Simulation summary

When S3 Se5 Ta3 W1 in No. 6 is calculated with vdW-DF, the E_f is -0.92 eV/atom.
We ran MACE-MPA-0 (machine-learned potential) on Ge1 Ru1 Se4 in No. 65 and found that its E_f is -0.03 eV/atom.
We ran DFT-PBEsol on Ba2 O6 Se1 Te1 in No. 6 and found that its E_f is -2.01 eV/atom.
When La1 Pt4 Si4 Y1 in No. 65 is calculated with DFT-r2SCAN, the E_f is -1.11 eV/atom.
When Cu1 Ga1 Ni1 Pd1 in No. 216 is calculated with SevenNet-l3i5 (machine-learned potential), the E_f is -0.33 eV/atom.
We ran PET-OMAD-S (machine-learned potential) on Al2 As1 P1 in No. 216 and found that its E_f is -0.49 eV/atom.
We ran revPBE on W4Ag3 in Fmm2 (remark: doubtful: it includes the strain energy of another functional's geometry) and found that its E_f is 0.41 eV/atom.
We ran PET-OMAD-S (machine-learned potential) on S1 Se1 Ti1 in No. 164 (remark: doubtful: it includes the strain energy of another functional's geometry) and found that its E_f is -1.11 eV/atom.
We ran PET-MAD-S 1.6 (machine-learned potential) on C2 Mo1 Si1 in No. 156 and found that its E_f is 0.15 eV/atom.
When Zn8S7Se in Fmm2 is calculated with rev-vdW-DF2, the E_f is -0.52 eV/atom.
We ran DFT-PBEsol on Al2 Ba1 Hf1 O6 in No. 155 and found that its E_f is -2.99 eV/atom.
When Pb1 Sn1 in No. 166 is calculated with DFT-PBE, the E_f is 0.04 eV/atom.